DFT results

With GGA-PBEsol, we obtain for CaCoPtO$_6$ (calcium cobalt platinum oxide) (space group #149) a density of states within about 0.2 eV of the Fermi level of 0.546 states/eV per atom, a spin polarisation near the Fermi level of -38.16 %, a shear modulus (Hill average) of 48.66 GPa, a Young's modulus (Hill average) of 127.6 GPa, an elastic constant C11 of 234.4 GPa and an elastic constant C12 of 121.2 GPa.